First-principles data

| formula | case | functional | remark | result |
|---|---|---|---|---|
| In,Nb-codoped polar orthorhombic HfO2 (Pca2₁) with 12.5% In and 12.5% Nb on the cation sites | zero stress, single Hf24In4Nb4O64 SQS, homogeneous polarization switching via Pbcm, O ions crossing the cation planes | r2SCAN+rVV10 | not checked against measurements | polarisation switching barrier 146.9 meV per formula unit; E_reversed − E_initial (dopants fixed in place) 2.7 meV per formula unit; Ps = ΔP/2 along the c axis 68.1 μC/cm2 |
| polar orthorhombic (Pca21) Hf0.5Zr0.5O2 with La on 6.25% of the cation sites and compensating vacancies on 1.56% of the O sites | (111) film at +2% biaxial strain, one quasi-random Hf15Zr15La2O63 cell, lowest unconstrained path found for polarization reversal in 32 formula units | HSE06 on r2SCAN+rVV10 geometries | not checked against measurements | polarisation switching barrier 14.1 meV per formula unit |
| polar orthorhombic (Pca21) HfO2 with Lu on 18.8% of the cation sites and compensating vacancies on 4.69% of the O sites | stress-free, one quasi-random Hf26Lu6O61 cell, uniform polarization reversal with the polar and spacer layers swapping roles | HSE06 on r2SCAN+rVV10 geometries | not checked against measurements; the polar phase is strongly distorted; a more distorted form of the stress-free polar phase is lower | polarisation switching barrier 65.5 meV per formula unit |
| Sc-doped wurtzite AlN with Sc on 25% of cation sites | (0001) film, -3% biaxial strain, one Al36Sc12N48 SQS, lowest-barrier unconstrained switching path found, 48 f.u. | GGA-PBEsol | not checked against measurements | polarisation switching barrier 83.7 meV per formula unit |